First-principles data

formula & case & method & remark & spacing between cation layers 7 and 8 (counted from the face with the higher vacuum level) [Å] \\
\hline
slab model of the tetragonal Hf0.5Zr0.5O2 (112) surface (P42/nmc, free-standing, 8 cation layers) & indexed on a 3.6 × 3.6 × 5.2 Å cell, Hf and Zr in alternate planes, with 1 × (O replaced by 2 Cl) on each face per 37 Å² cell & r²SCAN+rVV10 & not checked against measurements; it may have no barrier to the lower form; only metastable & 1.627 \\